DFT results

crystal  space group  theory  V/N [A^3/atom]
Cr2Fe4Ba2O11  #5  r2SCAN+U  14.1
VOsSi  P63/mmc  DFT (PBE)  13.4